DFT results

ordered Cs0.5Rb0.375Na0.125Cl (space group No. 166) / r2SCAN+rVV10 / principal EFG component Vzz at the Rb site 2.44 ×10²¹ V/m² / ηQ(Rb) 0.65 / magnitude of the Rb quadrupole coupling constant 7.88 MHz / highest Rb NQR frequency 4.21 MHz / principal EFG component Vzz at the Na site 0.106 ×10²¹ V/m² / ηQ(Na) 0.00